## Re lattice-matched in-plane to an Al(111) substrate
r²SCAN+rVV10 results
remark: this method missed its lab check on wetting
energy change per atom on transferring metal from its unstrained bulk to monolayer 1 (negative when it wets): 1.06 eV
ΔE per atom for adding monolayer 2 from unstrained bulk metal: -0.46 eV
ΔE per atom for adding monolayer 3 from unstrained bulk metal: 0.30 eV
Δγ = (E_ML/sub − E_sub − N E_bulk)/A: 2.46 J/m2
−E_ads per atom for the first monolayer, relative to free atoms (positive = bound): 6.90 eV
energy per film atom to move the first monolayer from on top of the substrate to just below its top layer: -1.09 eV

## In-Ga-Zn oxide (amorphous, 1:3:6 metal atomic ratio), In atom (bonded to 6 O; 3.50 Å from the defect) at interstitial H (charge -1; as H on metal; nearest metals Ga at 1.7 Å, Zn at 1.8 Å, Ga at 2.2 Å, Ga at 2.6 Å and In at 3.5 Å)
HSE06 on r²SCAN geometries results
remark: such values missed their lab check, which had only other elements; a learned potential made the glass; usually not the lowest form at this charge
C_Q (e²qQ/h) of ¹¹⁵In: -316 MHz